Within r2SCAN with independent particles and G0W0's gap, at 589 nm, monoclinic wolframite ScNbO4 (gap: G0W0, wavelength: 589, thickness: 500) is found to have a refractive index n at 589 nm (below the direct band gap) of 2.17 and a Δn at 589 nm (for hν < direct Eg) of 0.111.

Within r2SCAN with independent particles and HSE06's gap, at 589 nm, BaAl2Se4 (Cccm) (gap: HSE06, wavelength: 589, thickness: 500) is found to have a refractive index n at 589 nm (below the direct band gap) of 2.28 and a Δn at 589 nm (for hν < direct Eg) of 0.080.

Within r2SCAN+rVV10 with independent particles and HSE06's gap, at 589 nm, MgMnTe2 (P-4m2, No. 115) (gap: HSE06, wavelength: 589, thickness: 500) is found to have a refractive index n at 589 nm (below the direct band gap) of 2.54 and a Δn at 589 nm (for hν < direct Eg) of 0.044.